1. bare W(110) slab, reaction Hf(NMe2)4 → C8H23HfN4* + H* (by C-H scission; Hf(NMe2)4 = tetrakis(dimethylamido)hafnium) at a full inhibitor layer of HCOOH (bound by HCOOH → CHO2* + ½ H2; 7.4 per nm²), less one molecule per cell,, in-plane cell area 1.48 nm², pressure of the gas 10 Pa: transition-state theory on optB88-vdW//r2SCAN+rVV10 (remark: not checked against measurements; with estimated vibrations) Arrhenius activation energy of the surface reaction starting from the adsorbed state at 250 °C 0.94 eV, decadic logarithm of the rate coefficient in s⁻¹ for reaction out of the adsorbed state at 250 °C -0.5, log10 of the back-reaction rate constant in s⁻¹ at 250 °C 10.3, log10 of the reaction probability at 250 °C -10.6
2. bare Cu(111), reaction [C4H9S]* + AlCl3 → Cl* + [C4H9S]AlCl2* at a full inhibitor layer of butanethiol (bound by BuSH → C4H9S* + ½ H2; 6.1 per nm²), less one molecule per cell,, 1.48 nm² cell, gas at 10 Pa: transition-state theory on r2SCAN+rVV10 (remark: not checked against measurements; from a constrained structure, not a true saddle; the top may be a constrained point on the way into the layer; with estimated vibrations) Arrhenius activation energy of the surface reaction starting from the adsorbed state at 250 °C 0.31 eV, log10 A (s⁻¹), reaction from the adsorbed state, 250 °C 12.1, decadic logarithm of the rate coefficient in s⁻¹ for reaction out of the adsorbed state at 250 °C 9.1, log10 of the back-reaction rate constant in s⁻¹ at 250 °C 4.9, log10 of the one-way (forward) rate per site in s⁻¹ at 250 °C, with no reverse reaction 1.8
3. bare Mo(110), reaction Mo(CO)6 → Mo(CO)5* + CO*, 1.12 nm² cell, gas at 10 Pa: transition-state theory on rev-vdW-DF2//r2SCAN+rVV10 (remark: this method missed its lab check on sticking probabilities; a higher saddle may lie on the way; the adsorbed molecule has a nearly broken bond) Arrhenius activation energy of the surface reaction starting from the adsorbed state at 250 °C 0.13 eV, decadic logarithm of the rate coefficient in s⁻¹ for reaction out of the adsorbed state at 250 °C 11.2
4. bare Ru(0001) slab, reaction Hf(NMe2)4 → C8H23HfN4* + H* (by C-H scission; Hf(NMe2)4 = tetrakis(dimethylamido)hafnium) at a full inhibitor layer of trimethylamine (bound by NMe3 → C3H8N* + ½ H2; 3.2 per nm²), less one molecule per cell,, in-plane cell area 1.57 nm², pressure of the gas 10 Pa: transition-state theory on r2SCAN+rVV10 (remark: not checked against measurements; with estimated vibrations) Arrhenius activation energy of the surface reaction starting from the adsorbed state at 250 °C 0.56 eV, log10 A (s⁻¹), reaction from the adsorbed state, 250 °C 8.6, decadic logarithm of the rate coefficient in s⁻¹ for reaction out of the adsorbed state at 250 °C 3.3, log10 of the back-reaction rate constant in s⁻¹ at 250 °C 5.2, log10 of the reaction probability at 250 °C -6.5
5. amorphous SiO2 with 4.1×10¹⁴ OH/cm², reaction O-H* + MoCl5 → O-MoCl4* + HCl at a full inhibitor layer of tris(dimethylamino)(methyl)silane (bound by SiMe(NMe2)3 + H* → SiC5H15N2* + C2H7N; 1.4 per nm²), less one molecule per cell,, in-plane cell area 1.45 nm², pressure of the gas 10 Pa: transition-state theory on r2SCAN+rVV10 (remark: not checked against measurements; one patch of a glass that a learned potential made; the slab has a lower form; with estimated vibrations) Arrhenius activation energy of the surface reaction starting from the adsorbed state at 400 °C 0.83 eV, log10 A (s⁻¹), reaction from the adsorbed state, 400 °C 13.2, decadic logarithm of the rate coefficient in s⁻¹ for reaction out of the adsorbed state at 400 °C 7.0, log10 of the back-reaction rate constant in s⁻¹ at 400 °C 9.3, Arrhenius activation energy of the gaseous product's desorption step, 400 °C 0.25 eV, base-10 logarithm of the Arrhenius A factor for release of the gaseous product from the surface, in s⁻¹, at 400 °C 14.3
6. a-Si3N4 surface bearing 4.3 NH2 groups and 4.3 NH groups per nm², reaction RuO4 → RuO4* (in which the surface's Si-N bond parts) at a full inhibitor layer of CF3COOH (bound by CF3COOH + NH2* → C2O2F3* + NH3; 3.4 per nm²), less one molecule per cell,, in-plane cell area 1.16 nm², pressure of the gas 10 Pa: transition-state theory on optB88-vdW//r2SCAN+rVV10 (remark: not checked against measurements; a lower path may exist; a structure isn't fully relaxed; from a constrained structure, not a true saddle; its edge-sharing tetrahedra may be unusually reactive; one patch of a glass that a learned potential made; the slab has a lower form; with estimated vibrations) Arrhenius activation energy of the surface reaction starting from the adsorbed state at 250 °C 4.77 eV, decadic logarithm of the rate coefficient in s⁻¹ for reaction out of the adsorbed state at 250 °C -33.7, log10 of the reaction probability at 250 °C -43.9
7. amorphous Al2O3 with 7.2×10¹⁴ OH/cm², reaction [C4H10O3P]* + Mo(PhEt)2 → [C4H10O3P]Mo(PhEt)* + PhEt (Mo(PhEt)2 = bis(ethylbenzene)molybdenum) at a full inhibitor layer of butylphosphonic acid (bound by BuPO3H2 + OH* → PC4H10O3* + H2O; 5.4 per nm²), less one molecule per cell,, in-plane cell area 1.11 nm², pressure of the gas 10 Pa: transition-state theory on r2SCAN+rVV10 (remark: not checked against measurements; crowded by its periodic images; from a constrained structure, not a true saddle; one patch of a glass that a learned potential made; the products lie above the transition state; the reference layer relaxed to a lower form; the slab has a lower form; with estimated vibrations) Arrhenius activation energy of the surface reaction starting from the adsorbed state at 250 °C 2.43 eV, log10 A (s⁻¹), reaction from the adsorbed state, 250 °C 12.2, decadic logarithm of the rate coefficient in s⁻¹ for reaction out of the adsorbed state at 250 °C -11.2
8. amorphous HfO2 with 6.7 OH per nm², reaction O-H* + HfCp(NMe2)3 → O-Hf(C5H5)(NMe2)2* + HNMe2 (HfCp(NMe2)3 = (cyclopentadienyl)tris(dimethylamido)hafnium) at a full inhibitor layer of bis(dimethylamino)dimethylsilane (bound by SiMe2(NMe2)2 + H* → SiC4H12N* + C2H7N; 1.7 per nm²), 1.19 nm² cell, gas at 10 Pa: transition-state theory on HSE06-D3(BJ)//r2SCAN+rVV10 (remark: not checked against measurements; one patch of a glass that a learned potential made; with estimated vibrations) Arrhenius activation energy of the surface reaction starting from the adsorbed state at 250 °C 1.92 eV, decadic logarithm of the rate coefficient in s⁻¹ for reaction out of the adsorbed state at 250 °C -10.4, log10 of the reaction probability at 250 °C -22.0
9. Cu2O(100) model of the Cu native oxide, with 5.6 bridging OH sites per nm², reaction [C2H3O2]* + Hf(NMe2)4 → NMe2* + [C2H3O2]Hf(NMe2)3* (Hf(NMe2)4 = tetrakis(dimethylamido)hafnium) at a full inhibitor layer of acetic acid (bound by AcOH + OH* → C2H3O2* + H2O; 5.6 per nm²), in-plane cell area 1.43 nm², pressure of the gas 10 Pa: transition-state theory on r2SCAN+rVV10 (remark: not checked against measurements; an unconfirmed saddle; with estimated vibrations) Arrhenius activation energy of the surface reaction starting from the adsorbed state at 250 °C 1.20 eV, log10 A (s⁻¹), reaction from the adsorbed state, 250 °C 13.1, decadic logarithm of the rate coefficient in s⁻¹ for reaction out of the adsorbed state at 250 °C 1.6, log10 of the one-way (forward) rate per site in s⁻¹ at 250 °C, with no reverse reaction -12.9
10. (2×1)-reconstructed Si(100) with each dimer capped by one NH2 and one H (NH2 groups all on the same side of the row), reaction aniline → NHPh* + H* (by N-H scission, opening one of the surface's Si-Si bonds), in-plane cell area 1.18 nm², pressure of the gas 10 Pa: transition-state theory on ωB97M-V//r2SCAN+rVV10 (remark: r2SCAN+rVV10 missed its lab check on sticking probabilities; the saddle covers only part of the step) Arrhenius activation energy of the surface reaction starting from the adsorbed state at 250 °C 1.19 eV, decadic logarithm of the rate coefficient in s⁻¹ for reaction out of the adsorbed state at 250 °C -0.3, log10 of the back-reaction rate constant in s⁻¹ at 250 °C -2.2, log10 of the one-way (forward) rate per site in s⁻¹ at 250 °C, with no reverse reaction -7.3
11. bare Pt(111) slab, reaction Ru(tmm)(CO)3 → Ru(tmm)(CO)2* + CO* (Ru(tmm)(CO)3 = tricarbonyl(trimethylenemethane)ruthenium) at a full inhibitor layer of trimethoxy(propyl)silane (bound by Si(nPr)(OMe)3 → SiC6H15O3* + ½ H2; 1.8 per nm²), in-plane cell area 1.67 nm², pressure of the gas 10 Pa: transition-state theory on rev-vdW-DF2//r2SCAN+rVV10 (remark: not checked against measurements; from a constrained structure, not a true saddle; the inhibitors move aside, over an unknown barrier; the top may be a constrained point on the way into the layer; with estimated vibrations) Arrhenius activation energy of the surface reaction starting from the adsorbed state at 250 °C 0.02 eV, decadic logarithm of the rate coefficient in s⁻¹ for reaction out of the adsorbed state at 250 °C 11.9, log10 of the back-reaction rate constant in s⁻¹ at 250 °C 11.9, log10 of the one-way (forward) rate per site in s⁻¹ at 250 °C, with no reverse reaction 1.4
12. amorphous Ta2O5 with 4.7 OH per nm², reaction O-H* + HfCl4 → O-HfCl3* + HCl, 1.27 nm² cell, gas at 10 Pa: transition-state theory on optB88-vdW//r2SCAN+rVV10 (remark: r2SCAN+rVV10 missed its lab check on sticking probabilities; a lower path may exist; one patch of a glass that a learned potential made; the slab has a lower form; with estimated vibrations) Arrhenius activation energy of the surface reaction starting from the adsorbed state at 250 °C 0.64 eV, decadic logarithm of the rate coefficient in s⁻¹ for reaction out of the adsorbed state at 250 °C 7.4, log10 of the back-reaction rate constant in s⁻¹ at 250 °C 8.6, log10 of the reaction probability at 250 °C 0.0
13. Ge(100)-(2×1), with one H on each dimer atom, reaction Ge-H* + SiH2Cl2 → Ge-Cl* + SiH3Cl, 1.28 nm² cell, gas at 10 Pa: transition-state theory on rev-vdW-DF2//r2SCAN+rVV10 (remark: this method missed its lab check on sticking probabilities) Arrhenius activation energy of the surface reaction starting from the adsorbed state at 250 °C 1.15 eV, decadic logarithm of the rate coefficient in s⁻¹ for reaction out of the adsorbed state at 250 °C 1.2, log10 of the back-reaction rate constant in s⁻¹ at 250 °C 1.9, log10 of the reaction probability at 250 °C -13.1
14. bare Co(0001), reaction [C2H3O2]* + MoCl5 → Cl* + [C2H3O2]MoCl4* at a full inhibitor layer of acetic acid (bound by AcOH → C2H3O2* + ½ H2; 6.8 per nm²), 1.47 nm² cell, gas at 10 Pa: transition-state theory on r2SCAN+rVV10 (remark: not checked against measurements; an unconfirmed saddle; each molecule is taken to wait as the bound ion; the adsorbed precursor is ionized, so this holds only at about one per cell; with estimated vibrations) Arrhenius activation energy of the surface reaction starting from the adsorbed state at 400 °C 1.87 eV, log10 A (s⁻¹), reaction from the adsorbed state, 400 °C 12.1, decadic logarithm of the rate coefficient in s⁻¹ for reaction out of the adsorbed state at 400 °C -1.9, log10 of the one-way (forward) rate per site in s⁻¹ at 400 °C, with no reverse reaction -2.4
15. TiN (100), bare, reaction [C5H7O2]* + Ru(EtCp)2 → EtCp* + [C5H7O2]Ru(EtCp)* (Ru(EtCp)2 = bis(ethylcyclopentadienyl)ruthenium) at a full inhibitor layer of acetylacetone (enol) (bound by Hacac → C5H7O2* + ½ H2; 3.4 per nm²), in-plane cell area 1.78 nm², pressure of the gas 10 Pa: transition-state theory on r2SCAN+rVV10 (remark: not checked against measurements; a structure isn't fully relaxed; a surface atom is drawn up, over an unknown barrier; from a constrained structure, not a true saddle; its electronic state is in doubt; with estimated vibrations) Arrhenius activation energy of the surface reaction starting from the adsorbed state at 250 °C 7.77 eV, log10 A (s⁻¹), reaction from the adsorbed state, 250 °C 13.5, decadic logarithm of the rate coefficient in s⁻¹ for reaction out of the adsorbed state at 250 °C -61.3, log10 of the reaction probability at 250 °C -74.8
16. bare C54-TiSi2(001) slab, reaction [C5H7O2]* + Ru(tmm)(CO)3 → [C5H7O2]Ru(tmm)(CO)2* + CO (Ru(tmm)(CO)3 = tricarbonyl(trimethylenemethane)ruthenium) at a full inhibitor layer of acetylacetone (enol) (bound by Hacac → C5H7O2* + H*; 2.6 per nm²), in-plane cell area 1.57 nm², pressure of the gas 10 Pa: transition-state theory on r2SCAN+rVV10 (remark: not checked against measurements; a higher saddle may lie on the way; from a constrained structure, not a true saddle; the slab has a lower form; with estimated vibrations) Arrhenius activation energy of the surface reaction starting from the adsorbed state at 250 °C 2.70 eV, log10 A (s⁻¹), reaction from the adsorbed state, 250 °C 11.4, decadic logarithm of the rate coefficient in s⁻¹ for reaction out of the adsorbed state at 250 °C -14.6, log10 of the reaction probability at 250 °C -27.4
17. W native oxide, modeled as a-WO3 with 4.1 OH/nm², reaction O-H* + Ru(EtCp)2 → O-Ru(EtCp)* + EtCpH (Ru(EtCp)2 = bis(ethylcyclopentadienyl)ruthenium) at a full inhibitor layer of acetic acid (bound by AcOH + OH* → C2H3O2* + H2O; 3.4 per nm²), less one molecule per cell,, in-plane cell area 1.46 nm², pressure of the gas 10 Pa: transition-state theory on rev-vdW-DF2//r2SCAN+rVV10 (remark: not checked against measurements; from a constrained structure, not a true saddle; its electronic state is in doubt; one patch of a glass that a learned potential made; with estimated vibrations) Arrhenius activation energy of the surface reaction starting from the adsorbed state at 250 °C 1.46 eV, decadic logarithm of the rate coefficient in s⁻¹ for reaction out of the adsorbed state at 250 °C -0.9